Computed values

PBE gives CdRbF3 (No. 221) (-0.75% biaxial strain in the (110) plane) a static relative permittivity of 15.2.